Computed values

At the r²SCAN+rVV10 level, Sn2SSeTe2 (P3m1, trigonal) (+1% isotropic strain within the (0001) plane) shows an average volume per atom of 28.3 Å^3/atom.
According to HSE06+D3(BJ), Nb$_{3}$VO$_{10}$ (No. 6) has a harmonic average of the effective mass of holes over crystal directions of 2.068 m0 and a highest zone-center phonon frequency of the computed cell of 1045 cm^-1.